{"formula": "AlAs (110) (F-43m)/TiNiSn (110) (F-43m) heterostructure", "xc": "r2SCAN+rVV10 with HSE06 band edges", "VBM of AlAs relative to TiNiSn [eV]": -0.95, "CBM of AlAs relative to TiNiSn [eV]": 0.43}
{"formula": "Pm-3m HfRu(111) on Imma MgB7(001)", "xc": "r2SCAN+rVV10", "shortest nearest-neighbour distance across the interface [Å]": 2.08, "interfacial dipole [eV]": -0.12}
{"formula": "WSi2 on F-terminated diamond(111)", "xc": "r2SCAN meta-GGA", "interfacial energy [J/m²]": -3.13}
{"formula": "YCo2 deposited on β-Ga2O3 (001)", "xc": "r2SCAN with HSE06 band edges", "remark": "this method failed its lab check", "n-type Schottky barrier height [eV]": -0.09, "p-type Schottky barrier height [eV]": 4.28}
{"formula": "Ag3Sn (100) (Pmmn)/InGaAs2 (100) (P-4m2) [zincblende (110)] interface", "xc": "r2SCAN+rVV10 with HSE06 band edges", "remark": "this method failed a lab check: a barrier's change between two metals on one substrate", "n-type Schottky barrier height [eV]": 0.14, "p-type Schottky barrier height [eV]": 0.41}
{"formula": "R-3c Cr2O3(0001) on R-3 BaSnF6(11-20)", "xc": "r2SCAN+rVV10", "interface separation energy [J/m²]": 0.30, "shortest nearest-neighbour distance across the interface [Å]": 2.20, "interfacial dipole [eV]": 0.33}
{"formula": "Co2B (110) (I4/mcm)/Fe (111) (Im-3m) stack", "xc": "r2SCAN+rVV10", "interface separation energy [J/m²]": 6.38, "shortest nearest-neighbour distance across the interface [Å]": 2.28, "junction contact potential [eV]": 1.34}
{"formula": "Rb2SnCl6 (110) (Fm-3m)/Ca3BiN (110) (Pm-3m) heterostructure", "xc": "r2SCAN+rVV10 with HSE06 band edges", "VBM of Rb2SnCl6 relative to Ca3BiN [eV]": -3.76, "CBM of Rb2SnCl6 relative to Ca3BiN [eV]": -0.69}
{"formula": "Rh deposited on CdS (000-1)", "xc": "r2SCAN meta-GGA", "interfacial energy [J/m²]": 0.89}
{"formula": "Fd-3m C(110) on P3121 GeO2(10-11)", "xc": "r2SCAN+rVV10", "shortest nearest-neighbour distance across the interface [Å]": 1.35}
{"formula": "P21/m ZrTe3(001) on I-4 Ni3P(100)", "xc": "r2SCAN+rVV10", "interface separation energy [J/m²]": 1.43, "shortest nearest-neighbour distance across the interface [Å]": 2.42, "junction contact potential [eV]": 0.27}
{"formula": "crystalline Ru3Nb in contact with amorphous Al2O3, with 7 O/nm² at the interface", "xc": "r2SCAN meta-GGA", "remark": "a learned potential made the glass; this method failed its lab check", "effective work function [eV]": 5.362}
{"formula": "C2/c Nb2O5(001) on P63/mmc BN(0001)", "xc": "r2SCAN+rVV10 with HSE06 band edges", "VBM of Nb2O5 relative to BN [eV]": -2.18, "CBM of Nb2O5 relative to BN [eV]": -3.59}
{"formula": "Zr3AlN (001) (Cmcm)/BaZrO3 (110) (Pm-3m) interface", "xc": "r2SCAN+rVV10 with HSE06 band edges", "remark": "this method failed a lab check: a barrier's change between two metals on one substrate", "n-type Schottky barrier height [eV]": 0.54, "p-type Schottky barrier height [eV]": 4.14}
{"formula": "V6C5 (0001) (P3112)/SrCO3 (100) (Pnma) stack", "xc": "r2SCAN+rVV10", "remark": "this method failed a lab check: work of separation", "interface separation energy [J/m²]": 0.88}
{"formula": "CsH (110) (Fm-3m)/SnSe (100) (Pnma) heterostructure", "xc": "r2SCAN+rVV10 with HSE06 band edges", "VBM of CsH relative to SnSe [eV]": -0.97, "CBM of CsH relative to SnSe [eV]": 1.27}
{"formula": "W (110)/orthorhombic perovskite-structured YAlO3 (001)", "xc": "r2SCAN+rVV10 with HSE06 band edges", "n-type Schottky barrier height [eV]": 3.20}
{"formula": "crystalline Zr3AlC4 on amorphous Al2O3 with 2 O/nm² between them", "xc": "r2SCAN with HSE06 band edges", "remark": "a learned potential made the glass; doubtful", "p-type Schottky barrier height [eV]": 4.829}
{"formula": "Sb2Te3 on phosphorene", "xc": "r2SCAN+rVV10 with HSE06 band edges", "remark": "this method failed a lab check: barrier for holes", "VBM of phosphorene relative to Sb2Te3 [eV]": -0.160}
{"formula": "BeTe (110) (F-43m)/AlAs (110) (F-43m) stack", "xc": "r2SCAN+rVV10", "interface separation work (W_sep) [J/m²]": 1.52, "smallest atom-to-atom distance between the two slabs [Å]": 2.23, "interfacial dipole [eV]": -0.06}
{"formula": "vertical GaSe/MgPSe3 heterostructure of monolayers", "xc": "r2SCAN+rVV10 with HSE06 band edges", "remark": "this method failed a lab check: barrier for holes", "VBM of MgPSe3 relative to GaSe [eV]": -0.257}
{"formula": "junction between β-Al1.25In0.25Ga0.5O3 and β-Al0.5Ga1.5O3 on a (001) β-Al1.25In0.25Ga0.5O3 substrate", "xc": "a dielectric-dependent hybrid + SOC", "remark": "this method failed a lab check: barrier for holes", "VBM of β-Al1.25In0.25Ga0.5O3 relative to β-Al0.5Ga1.5O3 [eV]": -0.179}
{"formula": "Ir (111)/rock salt-structured LiCl (001)", "xc": "r2SCAN+rVV10", "interface distance d_int [Å]": 2.66}
{"formula": "Ni (111)/orthorhombic perovskite-structured LaGaO3 (120)", "xc": "r2SCAN+rVV10", "remark": "the interface didn't stay intact; this method failed a lab check: a work of adhesion's change between two substrates", "work of interfacial separation per unit area [J/m²]": 1.48, "work of adhesion (limited to the metal's work of cohesion) [J/m²]": 1.48, "contact angle θ [°]": 114}